DFT results

clean Si(111)-2×2 with adatoms, band of the antisymmetric deformation of BH3 bonded to Si (2 modes per cell) at the reacting site after the step B2H6(g) → BH3* + BH3(g) (at an adatom and the nearest rest atom (bare Si and bare Si)), 1.5 nm² cell by r2SCAN+rVV10 (remark: the product may have lower forms) -> intensity-weighted harmonic frequency ΣI_iω_i/ΣI_i 1099 cm⁻¹, ω_harm (D in place of H) 798 cm⁻¹